formula & space group & system & functional & remark & result \\
\hline
SnGe$_{3}$S$_{2}$Se$_{2}$ & #6 & - & PBE & doubtful: it includes the strain energy of another functional's geometry & formation energy -0.29 eV/atom \\
Tl2Ba2CuO6 & I4/mmm & - & PBE & doubtful & density of states within about 0.4 eV of the Fermi level 0.122 states/eV per atom \\
Cd$_{3}$AgPt$_{3}$Co & #99 & - & r2SCAN & - & magnetic moment 0.25 μB/atom \\
CrMo$_{7}$N$_{8}$ & #8 & - & PBE & - & formation energy -0.40 eV/atom \\
LiBiO3 & R-3 & - & r2SCAN & - & volume 12.4 Å³/atom \\
ZnSiO3 & Cm & +2% uniaxial strain along [001], other dimensions held & PBE+D3 & doubtful & hole mass (harmonic mean over directions) 1.421 m_e \\
H$_{2}$ZnO$_{2}$ & - & 2D form, +0.5% biaxial strain in its plane & PBE+D3 & - & ionization potential 4.12 eV \\
W$_{4}$SSe$_{7}$ & #156 & - & PBE & - & electron effective mass 0.50 m_e \\